Formula, Space group, System, Functional, Remark, Result
zinc-blende GaAs, "F-43m, cubic", "Te–As complex (Te(As)–As(Ga)), charge +1, atom: Ga with 3 As at 2.43 to 2.44 Å and 1 Te at 2.64 Å, 2.6 Å from the defect", r2SCAN ΔSCF, "such values missed their lab check, which had only other elements; one k-point can split like atoms by about 0.3 eV", "Ga 2p BE shift vs. pristine crystal 0.30 eV; Ga 2p BE shift due to initial-state effects, relative to the perfect lattice 0.30 eV; screening contribution to the Ga 2p binding-energy shift with respect to the pristine crystal 0.00 eV"
bare Co(0001) surface, -, "Cl atom (in AlCl2; bonded to Al, and to 3 Co of the surface) of the adsorbed product of the step AlCl3 → AlCl2* + Cl*, coverage 1.19 per nm²", r2SCAN ΔSCF on r2SCAN+rVV10 geometries, "its lab check passed, but had no case like this; the product may have lower forms", "Cl 2p3/2 binding energy (referenced to the Fermi level, calibrated to one measured line) 199.10 eV"